Computed values

Crystal, Space group, Case, Functional, Volume [Å^3/atom]
Sn8GeC7, P-4, -, PET-OMat-S (machine-learned potential), 21.2
LaY5Bi6, C2/m, -0.8% uniaxial deformation along [100], PBEsol, 31.1
Cu4Ag2Al9, C2/m, +1.5% uniaxial strain along [010], CHGNet 0.3.0 (machine-learned potential), 15.2
Zr6RuRh, I4/mmm, -, BLYP, 21.1